hybrid DFT (HSE06) run on zinc-blende copper(I) chloride [F-43m] finished: electronic contribution to the dielectric constant = 3.78, n = 1.94, optical birefringence = 0.000, normal-incidence reflectance below the band gap = 0.103, electronic polarizability = 4.41 Å³ per formula unit [observed: electronic permittivity 3.6 (γ), refractive index 1.93 (visible light)]
PBEsol+U run on NiAl2O4 [Imma] finished: electronic contribution to the dielectric constant = 3.64, lattice contribution to the permittivity ε_latt = 5.41, n = 1.91, optical birefringence = 0.015, normal-incidence reflectance below the band gap = 0.098, electronic polarizability = 7.44 Å³ per formula unit [observed: NiAl2O4 (Fd-3m): refractive index 1.875 (at 589 nm)]
hybrid DFT (HSE06) run on BaCa(BO3)F (BCBF) [Cm] finished: electronic contribution to the dielectric constant = 2.71, n = 1.65, optical birefringence = 0.047, normal-incidence reflectance below the band gap = 0.060, electronic polarizability = 8.88 Å³ per formula unit
DFT (r2SCAN) run on Ca3Ag2F8 [P2/m] finished: electronic contribution to the dielectric constant = 2.15, lattice contribution to the permittivity ε_latt = 3.53, n = 1.47, optical birefringence = 0.033, normal-incidence reflectance below the band gap = 0.036, electronic polarizability = 15.6 Å³ per formula unit
hybrid DFT (HSE06) run on Ta4Ir5Sb5 [I-4] finished: electronic contribution to the dielectric constant = 14.9, n = 3.86, optical birefringence = 0.021, normal-incidence reflectance below the band gap = 0.346, electronic polarizability = 57.8 Å³ per formula unit
hybrid DFT (HSE06) run on VRuAs [F-43m] finished: electronic contribution to the dielectric constant = 21.1, n = 4.59, optical birefringence = 0.000, normal-incidence reflectance below the band gap = 0.413, electronic polarizability = 9.87 Å³ per formula unit
DFT (r2SCAN) run on dreyerite (bismuth vanadate) finished: electronic contribution to the dielectric constant = 5.34, lattice contribution to the permittivity ε_latt = 45.5, n = 2.31, optical birefringence = 0.321, normal-incidence reflectance below the band gap = 0.157, electronic polarizability = 12.1 Å³ per formula unit [observed: BiVO4 (phase not stated): refractive index 2.45 (at 670 nm, mean index)]
DFT (r2SCAN) run on BaSnN2 [I-42d] finished: electronic contribution to the dielectric constant = 6.25, lattice contribution to the permittivity ε_latt = 11.7, n = 2.50, optical birefringence = 0.145, normal-incidence reflectance below the band gap = 0.184, electronic polarizability = 11.3 Å³ per formula unit
hybrid DFT (HSE06) run on ZnSO4 (zinc sulfate) [Cmcm] finished: electronic contribution to the dielectric constant = 2.80, n = 1.67, optical birefringence = 0.025, normal-incidence reflectance below the band gap = 0.063, electronic polarizability = 5.96 Å³ per formula unit [observed: ZnSO4 (Pnma): refractive index 1.658 (298 K)]
hybrid DFT (HSE06) run on Cu4TiTe4 [I-42m] finished: electronic contribution to the dielectric constant = 9.92, n = 3.15, optical birefringence = 0.026, normal-incidence reflectance below the band gap = 0.268, electronic polarizability = 38.2 Å³ per formula unit
DFT (r2SCAN) run on CsLiCrO4 (cesium lithium chromate) [P21/c] finished: electronic contribution to the dielectric constant = 2.75, lattice contribution to the permittivity ε_latt = 4.49, n = 1.66, optical birefringence = 0.018, normal-incidence reflectance below the band gap = 0.061, electronic polarizability = 10.8 Å³ per formula unit
hybrid DFT (HSE06) run on Ca2Nb3O8 [C2/m] finished: electronic contribution to the dielectric constant = 5.38, n = 2.32, optical birefringence = 0.680, normal-incidence reflectance below the band gap = 0.158, electronic polarizability = 24.5 Å³ per formula unit
hybrid DFT (HSE06) run on Rb3AlO3 [C2/m] finished: electronic contribution to the dielectric constant = 2.68, n = 1.64, optical birefringence = 0.019, normal-incidence reflectance below the band gap = 0.058, electronic polarizability = 11.7 Å³ per formula unit
DFT (r2SCAN) run on MgTa2N4 [Cmcm] finished: electronic contribution to the dielectric constant = 10.2, lattice contribution to the permittivity ε_latt = 217, n = 3.20, optical birefringence = 0.492, normal-incidence reflectance below the band gap = 0.274, electronic polarizability = 14.0 Å³ per formula unit
hybrid DFT (HSE06) run on Sr4RhTi3O12 [C2/m] finished: electronic contribution to the dielectric constant = 5.94, n = 2.44, optical birefringence = 0.138, normal-incidence reflectance below the band gap = 0.175, electronic polarizability = 35.4 Å³ per formula unit
hybrid DFT (HSE06) run on Cu3MgScSe4 [P-43m] finished: electronic contribution to the dielectric constant = 5.97, n = 2.44, optical birefringence = 0.000, normal-incidence reflectance below the band gap = 0.176, electronic polarizability = 29.3 Å³ per formula unit